DFT results

substrate-free 1L 2H-MoTe<sub>2</sub> containing an intralayer Pt interstitial was studied in hybrid DFT (HSE06) (remark: such values missed their lab check), where its (1+/2+) double donor level above the valence band equals -0.24 eV, its (1+/2+) double donor level below the conduction band equals 1.81 eV, its (+2/+1) transition level referenced to vacuum equals -5.46 eV, its (0/1+) donor level above the valence band equals 0.33 eV, its (0/1+) donor level below the conduction band equals 1.24 eV and its (+1/0) transition level referenced to vacuum equals -4.88 eV.
A Ru interstitial in Ru<sub>2</sub>Si (Pnma) was studied in RPBE (remark: the same calculation in r2SCAN missed its lab check on diffusion in compounds; its lowest form is Ru on Si's site plus Si interstitial; the path runs obliquely to this direction), where its E<sub>m</sub> along c equals 0.99 eV, its E<sub>a</sub> of diffusion along [001], formation energy included, stoichiometric material at 300 °C equals 4.29 eV and its E<sub>m</sub> (∥ c) from the lowest metastable minimum on the path equals 0.33 eV.